Simulation summary

Cs3Hg4F12 [P4/mmm]; DFT (r2SCAN); density 6.44 g/cm3; cohesion energy 2.76 eV atom⁻¹; density of states at the Fermi level 0.25 per eV per atom